Calculated properties

When the Ru_Rh defect in RhAsS (#29) (1-in-8 replacement) is calculated with r²SCAN+rVV10, the computed widest gap near the Fermi level is 1.268 eV and the computed gap between filled and empty levels is 0.000 eV. As measured, undoped RhAsS (phase not stated) has a band gap of 1.2 eV.

We ran WC on the Fe_B defect in boron nitride (#216) (1-in-27 replacement) and found that its computed widest gap near the Fermi level is 1.334 eV and its computed gap between filled and empty levels is 0.000 eV. As measured, undoped BN (zincblende, F-43m) has a band gap of 6.4 eV (300 K).

We ran HSE06+D3(BJ) on the neutral Va_In defect (site 4 of 5) in In5Ga3Se5S3 (#156) (48 atoms/cell) and found that its computed widest gap near the Fermi level is 0.688 eV and its computed gap between filled and empty levels is 0.000 eV.

We ran DFT-HSE06 on the Bi_Pb defect in NiPbF6 (#148) (1-in-4 replacement) (remark: doubtful) and found that its computed widest gap near the Fermi level is 1.815 eV.

We ran DFT-HSE06 on the Bi_Sb defect in indium antimonide (#156) (1-in-18 replacement) and found that its computed widest gap near the Fermi level is 0.216 eV and its computed gap between filled and empty levels is 0.216 eV. In experiments on undoped InSb (zincblende, F-43m), the band gap is 0.17 eV (300 K).

We ran DFT-HSE06 on the In_Pb defect (next to 2 S and 4 Se) in Pb7S2Se2Te3 (#2) (1-in-14 replacement) and found that its computed widest gap near the Fermi level is 0.401 eV and its computed gap between filled and empty levels is 0.000 eV.

When the Ga_B defect in SrB2C2 (#140) (1-in-16 replacement) is calculated with DFT-r2SCAN, the computed widest gap near the Fermi level is 0.255 eV and the computed gap between filled and empty levels is 0.255 eV.

When a neutral S-on-Sn antisite in 2H-SnS2 (P-3m1) (27-atom cell) is calculated with HSEsol, the computed widest gap near the Fermi level is 2.378 eV and the computed gap between filled and empty levels is 2.378 eV. When undoped SnS2 (hexagonal, P-3m1) is measured, the band gap is 2.3 eV.